Simulation summary

Within r2SCAN, NbVB6 [Cm] is found to have an E_form of -0.46 eV per atom.